Formula, Symmetry, System, Method, Result
TiEuO₃Cl, -, "thin (100)-oriented layer, thickness t ≈ 9 Å", HSE12, largest spin moment on one atom 5.928 μB
hexagonal Zr₂BTe(112̄0) surface, "P6₃/mmc, #194", 9.0 Å thick film, HSE06 hybrid DFT, work function 3.9 eV